Simulation summary

r²SCAN+D3(BJ) predicts that Al3InO6 (C2/m) has a hole effective mass (harmonic mean over directions) of 2.287 m_0.

DFT-HSE06 gives Ca4Ag4BiSb3 (Pm) a hole effective mass (harmonic mean over directions) of 0.115 m_0 and a mixing enthalpy with respect to Pnma CaAgSb and Pnma CaAgBi of 1.419 meV per atom.

DFT (LDA) gives Hg4N2ICl (P63/mmc) (remark: doubtful) a hole effective mass (harmonic mean over directions) of 0.800 m_0.

rev-vdW-DF2 predicts that a sheet of monoclinic GaTe (C2/m) (1 layer) has a hole effective mass (harmonic mean over directions) of 0.329 m_0.

DFT-PBEsol gives Na2AlScSe4 (P2/m) a hole effective mass (harmonic mean over directions) of 0.350 m_0.

optPBE-vdW predicts that CsInBr2 (C2/c) has a hole effective mass (harmonic mean over directions) of 0.759 m_0.

r²SCAN+D3(BJ) predicts that In4Se3S (Pm) has a hole effective mass (harmonic mean over directions) of 0.253 m_0.

MS2 gives SrCaPd2O6 (Amm2) a hole effective mass (harmonic mean over directions) of 2.284 m_0.

DFT-PBEsol gives Cs2TeO2F4 (C2/m) (remark: doubtful) a hole effective mass (harmonic mean over directions) of 3.374 m_0.

LMBJ gives tetragonal barium magnesium disilicate (remark: doubtful) a hole effective mass (harmonic mean over directions) of 6.071 m_0.

rev-vdW-DF2 predicts that GeBiSbSe4 (Pm) (remark: doubtful: the gap is so narrow that the bands may be inverted) has a hole effective mass (harmonic mean over directions) of 0.271 m_0.

rMS-RPBEl gives Mg4VO5 (I4/m) (remark: not the ground state; doubtful) a hole effective mass (harmonic mean over directions) of 2.585 m_0.